Computed values

With r2SCAN ΔSCF on r2SCAN+rVV10 geometries, we obtain for a C atom (bonded to 2 H, O and C) of intact adsorbed SiMe3(OEt) on amorphous HfO$_{2}$ with a surface OH density of 6.7 nm⁻² (coverage 0.84 × 10¹⁴ cm⁻²) (remark: its lab check passed, but had no case like this; one small patch, and a learned potential made the glass) a BE(C 1s) relative to E$_{vac}$ of the surface prior to adsorption (single-line experimental calibration) of 291.12 eV.
With r2SCAN ΔSCF on r2SCAN+rVV10 geometries, we obtain for a C atom (in C13H17HfO; bonded to 3 C and Hf; one of 2 alike) of the adsorbed product of the step O-H* + Hf(MeCp)2Me(OMe) → O-Hf(MeCp)2(OMe)* + CH4 on α-cristobalite SiO$_{2}$(101) slab with single (Q3) silanols at a coverage of 4.9 nm⁻² (coverage 0.61 × 10¹⁴ cm⁻²) (remark: its lab check passed, but had no case like this; the product may have lower forms) a BE(C 1s) relative to E$_{vac}$ of the surface prior to adsorption (single-line experimental calibration) of 290.26 eV.
With r2SCAN ΔSCF on r2SCAN+rVV10 geometries, we obtain for a C atom (bonded to 2 O and C, and to N of the surface) of intact adsorbed acetic acid on clean GaN(10$\bar{1}$0) slab (coverage 1.01 × 10¹⁴ cm⁻²) (remark: its lab check passed, but had no case like this; at best metastable, as a reacted form is lower) a BE(C 1s) relative to E$_{vac}$ of the surface prior to adsorption (single-line experimental calibration) of 292.63 eV.
With RPBE ΔSCF on r2SCAN+rVV10 geometries, we obtain for a C atom (in C8H10O2Ru; bonded to 3 C and Ru; one of 2 alike) of the adsorbed product of the step Ru(dmbd)(CO)3 → Ru(dmbd)(CO)2* + CO* (dmbd = 2,3-dimethylbutadiene) on clean TiN(100) slab (coverage 0.86 × 10¹⁴ cm⁻²) (remark: its lab check passed, but had no case like this; the product may have lower forms; a charge-transfer final state, so the main line may lie higher) a binding energy of the C 1s photoemission line (zero at the Fermi level, calibrated using one measured line) of 284.98 eV.
With r2SCAN ΔSCF on r2SCAN+rVV10 geometries, we obtain for a C atom (in C2H6In; bonded to 3 H and In, and to Mo of the surface) of the adsorbed product of the step InMe3 → InMe2* + Me* on bare Mo(110) (coverage 0.89 per nm²) (remark: its lab check passed, but had no case like this; the product may have lower forms) a binding energy of the C 1s photoemission line (zero at the Fermi level, calibrated using one measured line) of 283.28 eV.
Calculations on a C atom (bonded to F and 2 C, and to Si of the surface; one of 2 alike) of intact adsorbed hexafluorobutadiene on Si(100)-p(2×2) (clean, buckled dimers) (coverage 0.85 × 10¹⁴ cm⁻²) with r2SCAN ΔSCF on r2SCAN+rVV10 geometries (remark: its lab check passed, but had no case like this) yield a BE(C 1s) relative to E$_{vac}$ of the surface prior to adsorption (single-line experimental calibration) of 291.14 eV.
With PBEsol ΔSCF on r2SCAN+rVV10 geometries, we obtain for a C atom (bonded to O and Cr, and to Ni of the surface; one of 2 alike) of intact adsorbed Cr(CO)6 on clean NiAl(110) slab (coverage 1.08 × 10¹⁴ cm⁻²) (remark: its lab check passed, but had no case like this; at best metastable, as a reacted form is lower) a binding energy of the C 1s photoemission line (zero at the Fermi level, calibrated using one measured line) of 285.63 eV.
With PBEsol ΔSCF on r2SCAN+rVV10 geometries, we obtain for a C atom (in CH3; bonded to 3 H, and to 3 Ru of the surface) of the adsorbed product of the step NMe2* → NMe* + CH3* (earlier: NMe2 is adsorbed alone) on bare Ru(0001) (coverage 0.99 per nm²) (remark: its lab check passed, but had no case like this; the product may have lower forms) a binding energy of the C 1s photoemission line (zero at the Fermi level, calibrated using one measured line) of 284.29 eV.